With B2GP-PLYP-D3(BJ)//ωB97X-D3(BJ), we obtain for the gas-phase ion-pair formation e⁻ + InMe(OMe)2 → In(OMe)2⁻ + CH3⁺ + e⁻ (remark: not checked against measurements) a thermochemical threshold energy at 0 K of 9.75 eV.

Calculations on the gas-phase dissociative ionization e⁻ + SnMe2(iPr) → SnMe2 + iPr⁺ + 2 e⁻ with B2GP-PLYP-D3(BJ)//ωB97X-D3(BJ) (remark: not checked against measurements) yield a thermochemical threshold energy at 0 K of 8.64 eV.

With r²SCAN-D4//ωB97X-D3(BJ), we obtain for the gas-phase dissociative electron attachment e⁻ + B(CH2Ph)Cl2 → BCl2 + CH2Ph⁻ (remark: not checked against measurements) a thermochemical threshold energy at 0 K of 2.76 eV.

With PBE0-D3(BJ)//ωB97X-D3(BJ), we obtain for the gas-phase ion-pair formation e⁻ + MoO2Cl(NMe2) → MoOCl(NMe2)⁺ + O⁻ + e⁻ (remark: not checked against measurements) a thermochemical threshold energy at 0 K of 12.36 eV.

With r²SCAN-D4//ωB97X-D3(BJ), we obtain for the gas-phase ion-pair formation e⁻ + Ge(SiMe3)Cl3 → Ge(SiMe3)Cl2⁺ + Cl⁻ + e⁻ (remark: not checked against measurements) a thermochemical threshold energy at 0 K of 7.27 eV.

With r²SCAN-D4//ωB97X-D3(BJ), we obtain for the gas-phase dissociative ionization e⁻ + Ga(hfac) → Ga + hfac⁺ (rearranged) + 2 e⁻ (hfac: hexafluoroacetylacetonato) (remark: not checked against measurements) a thermochemical threshold energy at 0 K of 14.68 eV.

With PBE0-D3(BJ)//ωB97X-D3(BJ), we obtain for the gas-phase dissociative electron attachment e⁻ + BMe(AsH3) → B(AsH3) + CH3⁻ (remark: not checked against measurements; a ground state's spin is unsure) a thermochemical threshold energy at 0 K of 3.69 eV.

With ωB97M-V//ωB97X-D3(BJ), we obtain for the gas-phase dissociative electron attachment e⁻ + SiMe(OSiH3) → Si(OSiH3) + CH3⁻ (remark: not checked against measurements) a thermochemical threshold energy at 0 K of 3.18 eV.

With r²SCAN-D4//ωB97X-D3(BJ), we obtain for the gas-phase dissociative ionization e⁻ + SnMe(OMe)2 → Sn(OMe)2⁺ (rearranged) + CH3 + 2 e⁻ (remark: not checked against measurements) a thermochemical threshold energy at 0 K of 9.01 eV.

With ωB97M-V//ωB97X-D3(BJ), we obtain for the gas-phase dissociative electron attachment e⁻ + ZrF4(NCMe) → ZrF3(NCMe)⁻ (rearranged) + F (NCMe: acetonitrile) (remark: not checked against measurements) a thermochemical threshold energy at 0 K of 4.22 eV.

With B2GP-PLYP-D3(BJ)//ωB97X-D3(BJ), we obtain for Br atom elimination from SnClBr2 upon gas-phase electron capture to leave the SnClBr⁻ anion (remark: not checked against measurements) a thermochemical threshold energy at 0 K of -0.29 eV.

With B2GP-PLYP-D3(BJ)//ωB97X-D3(BJ), we obtain for the gas-phase dissociative ionization e⁻ + Ti(C5Me5) → Ti⁺ + C5Me5 + 2 e⁻ (remark: not checked against measurements; a ground state's spin is unsure) a thermochemical threshold energy at 0 K of 10.13 eV.